Computed values

DFT (PBEsol) predicts that substitutional thallium on the aluminum site in MgV4AlC2 (space group P-6m2) (sublattice concentration 1/4) has a density of states within about 0.4 eV of the Fermi level of 0.626 states/eV per atom.
r2SCAN meta-GGA gives neutral yttrium on the barium site in Ba2YAg3Bi4 (space group P-4m2) (supercell of 30 atoms) a density of states within about 0.4 eV of the Fermi level of 0.407 states/eV per atom.
HSE06 hybrid DFT gives Ti substituting for Zr (8-fold site) in Zr5MnSb3 (space group P63/mcm) (1 in 20) a density of states within about 0.4 eV of the Fermi level of 0.516 states/eV per atom, a spin polarisation near the Fermi level of -5.52 % and a largest spin moment on one atom of 4.245 μB.
DFT (PBEsol) gives MoPt3 (space group P4/mmm) a density of states within about 0.4 eV of the Fermi level of 0.812 states/eV per atom.
HSE06 hybrid DFT gives BaSr3Pd (space group Pm-3m) a density of states within about 0.4 eV of the Fermi level of 0.698 states/eV per atom.
HSE06 hybrid DFT predicts that neutral titanium on the gallium site in HfTiZnGa (space group I-4m2) (supercell of 32 atoms) has a density of states within about 0.4 eV of the Fermi level of 0.616 states/eV per atom.
DFT (PBEsol) gives N substituting for B in AlB2-type PuB2 (space group P6/mmm) (1 in 24) (remark: not the ground state) a density of states within about 0.4 eV of the Fermi level of 1.542 states/eV per atom, a spin polarisation near the Fermi level of 67.77 %, a net spin moment of the cell of 46.3 μB and a largest spin moment on one atom of 3.645 μB.
DFT-LDA predicts that a neutral Al-on-Y antisite in LaYZnAl (space group F-43m) (32-atom cell) has a density of states within about 0.4 eV of the Fermi level of 0.737 states/eV per atom.
r2SCAN meta-GGA predicts that La3GaAl3 (space group P-1) (remark: doubtful: the cells may differ in a second way, such as a distortion that only some of them made, so their differences needn't come from the stated change) has a density of states within about 0.4 eV of the Fermi level of 0.594 states/eV per atom.
r2SCAN meta-GGA predicts that substitutional zinc on the nickel site in Rh7Ni (space group Fm-3m) (sublattice concentration 1/4) has a density of states within about 0.4 eV of the Fermi level of 1.161 states/eV per atom, a spin polarisation near the Fermi level of -10.40 %, a net spin moment of the cell of 10.09 μB and a largest spin moment on one atom of 1.164 μB.
DFT (PBEsol) gives neutral gallium on the platinum site in Ir3PtGa4 (space group P4/mmm) (supercell of 32 atoms) a density of states within about 0.4 eV of the Fermi level of 0.328 states/eV per atom.
HSE06 hybrid DFT gives YGaAl2 (space group P4/mmm) a density of states within about 0.4 eV of the Fermi level of 0.291 states/eV per atom.
HSE06 hybrid DFT predicts that ZrNiCuAl (space group P-6m2) has a density of states within about 0.4 eV of the Fermi level of 0.444 states/eV per atom.
DFT (PBEsol) gives Cr3Se8 (space group R-3) a density of states within about 0.4 eV of the Fermi level of 0.254 states/eV per atom, a spin polarisation near the Fermi level of -48.42 % and a largest spin moment on one atom of 2.651 μB.
r2SCAN meta-GGA gives a neutral silver vacancy (next to 2 Ag, 9 Al and 1 Cu) in Ag2CuAl4 (space group Imm2) (supercell of 35 atoms) a density of states within about 0.4 eV of the Fermi level of 0.326 states/eV per atom.
WC predicts that neutral interstitial tin in Mg14NiSn (space group Amm2) (supercell of 32 atoms) has a density of states within about 0.4 eV of the Fermi level of 0.402 states/eV per atom.
DFT-LDA gives Pb substituting for Ga (site 1 of 3) in La2Pd3InGa4 (space group C222) (1 in 12) a density of states within about 0.4 eV of the Fermi level of 0.560 states/eV per atom.
r2SCAN meta-GGA gives As substituting for S (site 2 of 2) in Cu2HgSnS3Te (space group Cm) (1 in 12) a density of states within about 0.4 eV of the Fermi level of 0.290 states/eV per atom.
HSE06 hybrid DFT gives a neutral cobalt vacancy in HfCoAl5 (space group P4/mmm) (supercell of 28 atoms) a density of states within about 0.4 eV of the Fermi level of 0.278 states/eV per atom.
r2SCAN meta-GGA predicts that a neutral bismuth vacancy in Bi2Pd (space group Fm-3m) (supercell of 24 atoms) has a density of states within about 0.4 eV of the Fermi level of 0.443 states/eV per atom.
r2SCAN+SOC gives ordered HfS0.25Se1.5Te0.25 (space group P3m1) a density of states within about 0.4 eV of the Fermi level of 0.183 states/eV per atom.
BEEF-vdW gives substitutional iodine on the tellurium site (site 3 of 4) in Mo3VS4Te4 (space group Pm) (sublattice concentration 1/8) a density of states within about 0.4 eV of the Fermi level of 0.445 states/eV per atom.
SOGGA gives RhPt3Sb8 (space group R-3) (remark: doubtful) a density of states within about 0.4 eV of the Fermi level of 0.383 states/eV per atom.
DFT-LDA gives Ta4FeP (space group P4/mcc) a density of states within about 0.4 eV of the Fermi level of 0.855 states/eV per atom.